formula  space group  case  functional  remark  total energy referenced to the ferromagnetically initialised calculation [meV per V atom]
O4 Ta1 V1  I-4m2  (110)-layered antiferromagnetic order  r²SCAN  doubtful: it includes the strain energy of another functional's geometry  119.0
Hf2 N3 V1  P2₁/m  non-spin-polarized  revTPSS  doubtful: it includes the strain energy of another functional's geometry  62.71
Al1 Na2 O4 V1  C2/m  non-spin-polarized  GGA-PBE  doubtful  564.5
Ta2VO6  P42/mnm  no spin  PBE+U  doubtful: it includes the strain energy of another functional's geometry  2190
W2V2Se3Te5  P3m1  no spin  rev-vdW-DF2  -  49.05
hexagonal BaVSe3  P63/mmc  spins alternating (0001) planes  MS2  doubtful: it includes the strain energy of another functional's geometry  216.3
VNbO4  I-4m2  no spin  GGA-PBEsol  doubtful  233.2
S4 V1 Zr1  Pc  non-spin-polarized  GGA-PBEsol  -  163.2
O4 V1 W1  P2₁/c  (001)-layered antiferromagnetic order  LDA+U  doubtful: it includes the strain energy of another functional's geometry  94.78
Ca1 S3 V1  P4mm  (001)-layered antiferromagnetic order  DFT-LDA  doubtful: it includes the strain energy of another functional's geometry  17.09
Al1 O3 V1  R3c  non-spin-polarized  r²SCAN  doubtful: it includes the strain energy of another functional's geometry  1187
S4 Sb1 V1  P-6m2  non-spin-polarized  vdW-DF-cx  doubtful: it includes the strain energy of another functional's geometry  28.04
rutile vanadium dioxide  P4₂/mnm  non-spin-polarized  PBE+U  doubtful: it includes the strain energy of another functional's geometry  481.8
cubic PbVO₃  Pm-3m  non-spin-polarized  r²SCAN  doubtful: it includes the strain energy of another functional's geometry  122.2
lanthanum vanadite  Pnma  non-spin-polarized  r2SCAN+rVV10  doubtful: it includes the strain energy of another functional's geometry  621.9
Nb1 S8 V2 W1  P-6m2  (0001)-layered antiferromagnetic order  rSCAN  doubtful: it includes the strain energy of another functional's geometry  -0.15
In2 O3 S3 V2  C2  (010)-layered antiferromagnetic order  PBE+U  doubtful: it includes the strain energy of another functional's geometry  -11.37
Al3 As3 V2  R32  non-spin-polarized  RPBE  doubtful: it includes the strain energy of another functional's geometry  146.4